Task: estimate the ωB97M-V/SMD//B3LYP-D4 result for the TS2 structure for aqueous-phase Ti–O scission of TiF$_3$-OTi(OH)$_3$ (a molecular model of TiO$_2$) by the HF$_2$⁻ anion (3 further explicit waters, etchant at 1 mol/L, a path on which the metal first binds the new group; at this point: Ti-F forms and H transfer).
Answer: Ti-O Wiberg bond order (bond to the leaving group) 1.1

Q: What does DFT-r2SCAN give for Ga on In's site next to N on O's site in bixbyite In2O3 (Ia-3) (charge +3, C1 symmetry, atom: the defect's N, with 1 O and 1 Ga as neighbours)?
A: The O-N-Ga angle is 97 °.

Q: What does PW6B95-D3(BJ)//ωB97X-D3(BJ) give for gas-phase ligand exchange between ReF$_6$ and SiH$_2$Cl$_2$ to form ReClF$_5$ and SiH$_2$ClF (remark: not checked against measurements; strong spin-orbit coupling is left out)?
A: The activation enthalpy at 298 K relative to the separated reactants on the doublet surface is 95.5 kJ/mol.

Task: estimate the r2SCAN+rVV10 result for the etch step SF6(g) → 2 F (each on 1 Ta) + SF4 (on 1 Ta), where the SF4 is held only through its F, with no bond from its S to the surface (SF6 breaking its S-F bond) on TaC (100) surface, no adsorbates (1.29 nm² surface cell) (remark: not checked against measurements).
Answer: ΔE from the separated reactants to the product -5.61 eV

Q: What does ωB97X-D3(BJ) give for the gas-phase protolysis of the scandium complex Sc(N(CH$_3$)$_2$)3 by HI to give Sc(N(CH$_3$)$_2$)2I + HN(CH$_3$)$_2$?
A: The length of the newly formed Sc–I bond in the first product is 2.71 Å, the Sc-I Mayer BO (bond formed, product 1) is 0.95, the first product's Hirshfeld charge on scandium is 0.62 e, the interatomic distance R(H-N) of the newly created bond in the second product is 1.01 Å and the Mayer bond index for the H-N bond formed in the second product is 0.98.

Task: estimate the RPBE result for SiC (P63mc) (wurtzite structure, in tension along [0001], other stresses relaxed).
Answer: true stress at 1% tensile strain 5.02 GPa, true stress at 2.5% tensile strain 12.2 GPa, true stress at 5% tensile strain 22.8 GPa, true stress at 7.5% tensile strain 31.5 GPa, true stress at 10% tensile strain 38.1 GPa and true stress at 12.5% tensile strain 42.0 GPa

Task: estimate the RPBE//rev-vdW-DF2 result for the decomposition of chemisorbed or physisorbed CHCHCHCH to surface-bound CHCHCCH and H on Hf/N-terminated HfN(100) (remark: not checked against measurements).
Answer: Δ$_r$E for separately adsorbed species 0.38 eV

Q: What does DD-RSH-CAM give for a rhenium-on-aluminum substitution in CuAu-ordered GaAlAs$_2$ (P$\bar{4}$m2, tetragonal) (atomically ordered alloy)?
A: The lower limit of the stable charge states is -1 e.